At the r²SCAN+rVV10 level, an N atom (bonded to 2 C and Si, and to In of the surface) of intact adsorbed SiMe2(NMe2)2 on bare InP(110) (coverage 0.68 per nm²) shows a d(N–C) of 1.48 angstrom, a d(N–Si) of 1.83 angstrom, an adsorbate–surface N–In bond length of 2.38 angstrom and a Δz above the uppermost heavy atom of the adsorbate-free surface of 1.8 angstrom. At the r2SCAN meta-GGA level, an additional iridium atom in the amorphous GeO2 matrix (q = +1, ensemble mean over amorphous models, lowest-energy site in each) (remark: this method missed its lab check; a learned potential made the glass) shows a shortest interatomic distance from Ir of 2.00 angstrom. According to PBEsol ΔSCF on r²SCAN+rVV10 geometries, a surface Ti atom (bonded to 6 O; 1.5 Å below the adsorbate-free surface's top heavy atom) beside intact adsorbed SiH2Cl2 on surface-hydroxylated anatase TiO2(001) (4.7 OH_t/nm²) (θ = 0.78 nm⁻²) (remark: its lab check passed, but had no case like this; the real surface's full reconstruction is left out; partly dissociated, with a bond stretched by over 18%; less sure for a transition metal in a compound) has a titanium 2p3/2 core-electron binding energy shift (ΔCEBE) from the same level in the substrate of -0.14 eV. According to DD-PBE0 on HSE06 geometries, a substitutional vanadium impurity at the silicon site in 4H-silicon carbide (4H polytype, charge -1, spin 1, on the quasi-cubic site of Si, about C3v symmetry, nucleus: V with 4 C at 2.02 to 2.06 Å, part of the defect and with the most spin) (remark: not checked against measurements) has a ⁵¹V nuclear quadrupole coupling constant (NQCC) of -0.83 MHz. According to DD-PBE0 on HSE06 geometries, a substitutional titanium impurity at the hafnium site (Ti_Hf) in o-hafnium oxide (Pca21) (charge -1, spin 1/2, about C1 symmetry, nucleus: Ti with 7 O at 2.03 to 2.39 Å, part of the defect and with the most spin) (remark: transition-metal guests' couplings missed their lab check; much of the isotropic part may be the PAW potential's error; the electron may be partly the host's own; the orbital term is left out, and may be large) has a ⁴⁷Ti isotropic hyperfine coupling constant of 43.2 MHz. At the r2SCAN meta-GGA level, a substitutional calcium impurity at the gallium site paired with a substitutional silicon impurity at the gallium site (Ca_Ga–Si_Ga) in alpha-gallium nitride (charge 0, C1 symmetry, local vibrational mode: the 5th highest of 9, mostly of atoms other than the defect's Si, in a phonon gap) (remark: its lab check passed, but had no case like this) shows a vibrational frequency in the harmonic approximation of 522 1/cm. At the PBEsol ΔSCF on HSE06 geometries level, an Al atom (bonded to 1 H at 1.61 Å and 3 O at 1.72 to 1.83 Å; bonded to the added H; 2.4 Å into the amorphous Al2O3 from the interface) at an O vacancy with added 2 H (charge 0; 0.8 Å into the amorphous Al2O3 from the interface) in a stack of amorphous Al2O3 on amorphous SiO2 (remark: atoms' shifts narrowly missed their lab check; one small model of the interface; the frozen core made Al's shifts 12% off in test molecules) shows an E_B − ⟨E_B⟩ for Al 2p (average taken inside the amorphous Al2O3 without the defect) of -0.20 eV, an initial-state Al 2p CLS vs. the mean line of the defect-free a-Al2O3 interior of -0.07 eV and a final-state contribution to the Al 2p core-level shift relative to the mean line inside defect-free amorphous Al2O3 of -0.13 eV. According to PBE0-D3(BJ)//ωB97X-D3(BJ), gaseous GaMe3(thf) (name: trimethyl(tetrahydrofuran)gallium) (remark: not checked against measurements) has an ionisation energy (vertical) of 8.49 eV and an adiabatic ionization potential of 7.46 eV. According to transition-state theory on RPBE with r²SCAN+rVV10's prefactor, an isolated Sn adatom at the A-type step (square microfacet) of Re(0001) (remark: the same calculation in r2SCAN+rVV10 missed its lab check on barriers; only a scale, as the barrier is under 3 kT) has a hop frequency per pathway on the terrace at 25 °C of 3.2e+11 s⁻¹, a hop frequency per pathway on the terrace at 100 °C of 4.1e+11 s⁻¹, a hop frequency per pathway on the terrace at 250 °C of 5.4e+11 s⁻¹ and a hop frequency per pathway on the terrace at 400 °C of 6.3e+11 s⁻¹. According to r²SCAN+rVV10, the etch step Br2(g) → Br (on a further Si and a further Si) + Br (on a further Si), with the surface's Si-Si parted (the first reaction of Br2 near the Si-Si back bond of (*Si)2SiBr2; once the site has reacted with 1 HBr) on H/Si(100)-(2×1) with H-Si-Si-H dimers (simulation cell of 1.18 nm²) (remark: its k-points omit Γ, so the gap may be too wide) has a calculated pre-reaction bandgap of the thin slab with surface states of 1.73 eV, a calculated thin-slab band gap including surface states at the transition state of 1.10 eV and a calculated HOMO–LUMO gap of the thin slab with the reaction products adsorbed, including surface states of 1.44 eV. At the r²SCAN on HSE06 geometries level, a substitutional zinc impurity at the germanium site (Zn_Ge) in rutile germanium dioxide (charge +1, spin 3/2, about C2h symmetry, nucleus: O with 3 Ge at 1.87 to 1.92 Å, 2.54 Å from the atom with the most spin, mean of 4 alike) shows an eQV_zz/h at the ¹⁷O nucleus of 6.85 MHz and a net unpaired spin inside the atomic Voronoi polyhedron of 0.052 electrons. At the r²SCAN on r²SCAN+rVV10 geometries level, an F atom (in F5Mo; bonded to Mo; accepting an H bond from O; one of 4 alike) of reacted MoF6 (split into F5MoO (with O from the slab, on In) and F (on In)) on hydroxylated (111)-oriented slab of bixbyite In2O3 with 3.4 bridged OH groups per nm² (θ = 0.56 nm⁻²) (remark: other products may be lower; less sure, as electrons probably drifted into a level that the hole pulls down) shows a Bader atomic charge q(F) in the core-hole final state, hole charge counted of 0.04 e and a screening electrons gained by the adsorbate with the core hole (Bader count, which overstates charge transfer) of 0.46. At the rev-vdW-DF2 level, surface decomposition of CH3N(CH3)CH2CHNCH2* to CH3N(CH3)CH2CHNCH* + H* on the Al termination of NiAl(100) (remark: this method missed its lab check) shows a forward activation barrier from the adsorbed reactant of 0.40 eV. At the ωB97M-V/SMD//B3LYP-D4 with 12 explicit outer waters and a learned potential's vibrations level, the aqueous conversion of [Ce(H2PO2)(H2O)7]²⁺ (dodecahedral, doublet, ligand bound by 1 O) to [Ce(H2PO2)(H2O)8]²⁺ (capped square antiprismatic, doublet, ligand bound by 1 O) (balanced by liquid water; ligand, in any protonation state: hypophosphite) (remark: not checked against measurements; unsure by about 10 kJ/mol) shows a standard Gibbs energy change at 25 °C of 4.0 kJ/mol. According to RPBE//rev-vdW-DF2, SiIOCH3 adsorbed on the Si-terminated HfSi(210) surface (b < c < a) (remark: the same calculation in rev-vdW-DF2 missed its lab check) has a formation energy with respect to gaseous CH4, H2O, SiH4, HI and H2 of -0.50 eV. At the r2SCAN meta-GGA level, a free-standing [10-10] NW (diameter 0.78 nm) of titanium (Ti) (P63/mmc) (14 atoms/cell) (remark: not checked against measurements; partly reconstructed from the ideal cut; magnetic here, unlike the bulk, perhaps spuriously) shows an E − E_bulk per atom at 0 K of 1.128 eV atom⁻¹ and an excess energy normalized by the nominal surface area at 0 K of 2.03 J/m2. According to HISS, a substitutional carbon impurity at the silicon site paired with a nitrogen monovacancy (C_Si–V_N) in β-silicon nitride (at the N site with 3 Si neighbors (average distance 1.74 Å), spin moment 0 μB in the -1 charge state and 1 μB in the -2 charge state, with the -1 charge state in a metastable structure) (remark: such values missed their lab check) has an E_em for electron capture at q = -1 (vertical, if radiative) of 1.37 eV, a vertical optical transition energy for electron ionization at q = -2 of 3.31 eV, a vertical emission energy for recombination of a valence band hole with the defect in charge state -2 of 3.32 eV and a vertical optical transition energy for hole ionization at q = -1 of 5.25 eV. According to r2SCAN meta-GGA, a Zn atom (bonded to 3 O; 2.12 Å from the defect) at an O vacancy holding one H (charge +1; as H on metal; the missing O was bonded to 4 Zn; nearest metals Zn at 1.7 Å, Zn at 1.9 Å, Zn at 2.1 Å, Zn at 2.4 Å and Zn at 3.4 Å) in amorphous ternary oxide containing gallium and zinc in a mole ratio of 1 to 2 (remark: such values missed their lab check; a learned potential made the glass) has a ⁶⁷Zn NMR quadrupolar coupling parameter C_Q of 46.1 MHz and an EFG asymmetry parameter η of 0.55. According to RPBE ΔSCF on r²SCAN+rVV10 geometries, a C atom (in C2H5; bonded to 3 H and C) of the adsorbed product of the step GaEt3 → GaEt2* + Et* on bare TiN(100) (coverage 0.86 per nm²) (remark: its lab check passed, but had no case like this; the product may have lower forms) has a C 1s core-level binding energy relative to E_F (calibrated against one experimental peak) of 285.09 eV. At the PBE0-D3(BJ)//ωB97X-D3(BJ) level, the product complex of the gas-phase reaction Hf(CH3)2Cp2 + SiCl(OSiH3)3 → Hf(CH3)2CpCl + Si(OSiH3)3(cyclo[CHCHCHCHCH]) (singlet; second reactant: a molecular model of a chloride; surface modeled: silica) (remark: not checked against measurements) shows a H − H(separated reactants) at 298 K of 20.6 kJ/mol. According to RPBE, diffusion of tungsten in bulk ruthenium (remark: the same calculation in r2SCAN missed its lab check) has an overall diffusion activation energy (migration plus any defect formation) of 4.90 eV. At the r²SCAN+rVV10 level, one Ca atom on free-standing single-layer h-BN with a tetravacancy (one N and its three neighbours) having 6 H-terminated rim atoms, one H each (in its adsorbed configuration) (remark: this method missed its lab check) shows a d_⊥ from the sheet mid-plane of 2.85 angstrom. According to LAK on r²SCAN geometries, a Ga atom (neighbours O at 1.85, 1.96, 1.97 and 2.19 Å; H at 1.60 Å; nearest metal Ga at 3.04 Å; 1.6 Å from the defect) at interstitial H (charge -1; as H on metal; nearest metals Ga at 1.6 Å, Zn at 2.1 Å, In at 2.8 Å, Zn at 3.0 Å and Zn at 3.2 Å) in In-Ga-Zn oxide (amorphous, 1:2:1 metal atomic ratio) (remark: such values missed their lab check; a learned potential made the glass; usually not the lowest form at this charge) has a ⁷¹Ga QCC (C_Q) of -31.9 MHz and an EFG asymmetry parameter η of 0.26. According to RPBE, Mn solute at the Σ11 (332)/[1-10] symmetrical tilt grain boundary of bcc Mo (solute coverage of one atom per 0.93 nm²) (remark: the same calculation in r2SCAN missed its lab check) has a segregation energy at the preferred site with respect to the substitutional position in bulk Mo (negative = exothermic) of -0.64 eV.